Simulation summary

YRhZn [P-62m] was studied in r2SCAN meta-GGA, where its formation enthalpy equals -0.74 eV atom⁻¹.

Ta2RhS6 [#12] was studied in r2SCAN+rVV10, where its ε2^inter(0.5 eV) equals 10, its ε2^inter(0.75 eV) equals 9.5, its ε2^inter(1 eV) equals 5.0, its ε2^inter(1.25 eV) equals 4.0, its ε2^inter(1.5 eV) equals 4.3 and its ε2^inter(2 eV) equals 5.9.